First-principles data

crystal & functional & result \\
\hline
O$_{2}$ on Be(0001) in the presence of 1/4 ML of O adatoms & BEEF-vdW (VASP) & E$_{act}$ (O$_{2}$ diss.) 0.00 eV; E$_{ads}$(O$_{2}$, dissociative) -8.68 eV; initial work function before O$_{2}$ adsorbs 5.78 eV \\
monolayer Ru/Pt(111) surface with oxygen adsorbed from 3 L of O$_{2}$ at 350 K & PET-MAD (a learned potential) & differential O adsorption energy at the final coverage -3.09 eV; average adsorption energy per O atom -3.84 eV \\
Ru (11$\bar{2}$3) GB with a vacancy at the compressed site & LDA (SIESTA, on a learned potential's structure, single-ζ) & specific grain boundary resistance 0.7093 fΩ m² \\
adsorbed oxygen on a single-layer Al skin on Re(0001) (slab strained by -2.5%) & PET-MAD (a learned potential) & adsorption energy ΔE_O at θ = 1/4 ML -5.45 eV; differential O adsorption energy from 1/4 to 1/2 ML -5.04 eV; differential E$_{ad}$ of O (θ from 1/2 to 1 ML) -5.93 eV; perpendicular O–substrate stretch at θ = 1/4 ML 426 cm^-1 \\
atomic oxygen on the Pt–Pt–Pd(111) surface strained by +2.2% & HSE06 (VASP) & adsorption energy ΔE_O at θ = 1/4 ML -1.26 eV; adsorbate-induced work function change at 1/4 ML 0.20 eV \\
(10$\bar{1}$1) grain boundary in Ru with interstitial C at site 2 and substitutional C at the loose site (3-fold supercell) & r²SCAN (VASP, on a learned potential's structure, coarse mesh) & per-defect segregation energy -0.0458 eV; GB energy 0.558 J/m² \\
S for Si in plane 1 (site 1, with 2 Ti, 2 Ge and 1 Si as neighbours) at a contact of amorphous Ti0.50(Si,Ge)0.50 on Si0.5Ge0.5, sample 10 & r2SCAN meta-GGA & added volume ΔV from the dopant -2.46 Å3; energy remaining after the dopant is removed -0.0014 eV; magnitude of the residual volume change after removing the dopant 0.27 Å3 \\
Si/amorphous Ti$_{0.50}$Si$_{0.50}$ interface (sample 16) with B in place of Si at site 4 of layer 2 (neighboring atoms: 3 Ti and 3 Si) & PET-MAD (a learned potential, unrelaxed) & ΔE$_{seg}$ (bulk reference) 0.187 eV \\
a-Pt$_{0.50}$Si$_{0.50}$/Si interface model 1 with In_Si in plane 4 (site 1, 4 Si in the first shell) & r2SCAN meta-GGA & added volume ΔV from the dopant 6.93 Å3; energy remaining after the dopant is removed 0.00021 eV; magnitude of the residual volume change after removing the dopant 0.083 Å3 \\
Mo Σ5(310) GB with C and O interstitials at sites 1 and 2, respectively, and C substituting for Mo at the large-volume site & r²SCAN (CP2K, on a learned potential's structure, mesh ang: 28, transmission mesh ang: 130) & specific grain boundary resistance 2.353 fΩ m² \\
Σ9(114) molybdenum grain boundary with one oxygen atom in interstice 1 and another replacing the host atom at the small-volume site & PET-MAD (a learned potential) & per-defect segregation energy -2.42 eV; GB energy -1.83 J/m²; grain boundary excess volume 0.844 Å \\
Pt hopping along O-Si⁴⁺-O at a Si(001)/SiO2 interface, model A (around 16: Si-O-Si 140° and 162°) at -3.0% strain & PET-MAD (a learned potential) & defect formation energy relative to the atom in c-Si 3.11 eV; migration barrier E$_{m}$ 3.02 eV \\